Crystal & Method & r(Hf···C) of the scissile bond in the transition structure [Å] & Magnitude of the TS imaginary frequency with the slab atoms held fixed [cm-1] & net adsorbate charge at the transition state from Bader analysis [e] & ZPE difference between transition state and initial state [eV] \\
\hline
the reaction Hf(MeCp)2(NH3)* → Hf(MeCp)(NH3)* + (MeCp)* on Hf/N-terminated HfN(100) & rev-vdW-DF2 & 3.34 & 35 & -0.24 & 0.05 \\